Q: What does RPBE//rev-vdW-DF2 give for SiHCl2 adsorbed on Si-terminated C54-TiSi2(111) precovered with 8.8 Si per nm² (1.36 nm² cell) (remark: the same calculation in rev-vdW-DF2 missed its lab check on clean surfaces)?
A: The ΔE_f (vs. HCl(g), SiH4(g), H2(g)) is -1.56 eV and the ΔE_ads relative to the clean surface (positive = weaker adsorption) is -0.17 eV.

Task: estimate the rev-vdW-DF2 result for Ni(cyclo[C(CHCH3)CHCHCHCH])(EtCp) adsorbed on Al/Ni-terminated NiAl(110) (remark: this method missed its lab check).
Answer: formation energy relative to Ni(s), CH4(g) and H2(g) 14.01 eV

Task: estimate the rev-vdW-DF2 result for Pt(111) with adsorbed SiOC(CH3)(CHC(CH3)(O)) (remark: this method missed its lab check; some starts fell apart, so it may be short-lived).
Answer: reaction energy of formation from gaseous CH4, H2O, SiH4 and H2 2.31 eV

Q: What does optB88-vdW//rev-vdW-DF2 give for Rh(cod)Cp adsorbed on Rh(111) (cod: 1,5-cyclooctadiene) (remark: the same calculation in rev-vdW-DF2 missed its lab check)?
A: The formation energy (against Rh(cod)Cp(g)) is -1.51 eV and the formation energy relative to Rh(s), CH4(g) and H2(g) is 12.42 eV.

Q: What does rev-vdW-DF2 give for C2H5 adsorbed on Ru/Si-terminated CsCl-type RuSi(110) (remark: this method missed its lab check)?
A: The E_f (vs. CH4(g), H2(g)) is 1.23 eV.

Task: estimate the RPBE on r²SCAN geometries result for a neutral Ti vacancy in Ti2CN [I4_1/amd] (alloy with an ordered atomic arrangement) (remark: not checked against measurements).
Answer: defect formation energy with the Ti chemical potential set to bulk Ti 5.20 eV

Task: estimate the RPBE//rev-vdW-DF2 result for CH2 adsorbed on Si-terminated CoSi2(111) precovered with 5.4 Cl per nm² (surface cell area 1.12 nm²) (remark: the same calculation in rev-vdW-DF2 missed its lab check on clean surfaces; the surface itself rearranges; the layer rearranges into a lower form than its reference).
Answer: E_f (vs. CH4(g), H2(g)) 1.15 eV and ΔE_ads relative to the clean surface (positive = weaker adsorption) -0.03 eV

Q: What does DD-PBE0 give for interstitial N2 in amorphous Ga-Zn-O (Ga:Zn = 1:5) (void-adjacent site, q = 0 geometry: N2 molecule, no metal bond on one N, d(N–Zn) = 2.45 Å for the other, E_F = E_CBM, referenced to gas-phase N2) (remark: a learned potential made the glass; not checked against measurements; without dispersion; one site in one model)?
A: The formation energy at charge 0 is 0.54 eV.

Q: What does DD-PBE0 give for a substitutional nitrogen impurity (N_O) in an amorphous oxide of In and Zn in the atomic ratio 1:2 (site: O, original bonds: In 2.11/2.13/2.26/2.32 Å, Fermi level: CBM, reference states: ½N2 and ½O2) (remark: a learned potential made the glass; not checked against measurements, and a related check on crystals missed; a single hole may be bound too weakly; one site in one model)?
A: The formation energy at charge 0 is 5.02 eV.

Q: What does rev-vdW-DF2 give for Co(0001) with adsorbed CH3C(O)CHC(CH2)O (remark: this method missed its lab check)?
A: The ΔE_f (vs. CH4(g), H2O(g), H2(g)) is 4.45 eV.

Task: estimate the r²SCAN+rVV10//rev-vdW-DF2 result for CHCHC(O)CHCCHC adsorbed on Ni(111) (remark: the same calculation in rev-vdW-DF2 missed its lab check).
Answer: ΔE_f (vs. CH4(g), H2O(g), H2(g)) 9.24 eV

Task: estimate the optB88-vdW//rev-vdW-DF2 result for Al(C2H5)3Cl on Al/Rh-terminated RhAl(110) (remark: the same calculation in rev-vdW-DF2 missed its lab check).
Answer: formation energy relative to Al(s), CH4(g), HCl(g) and H2(g) 1.66 eV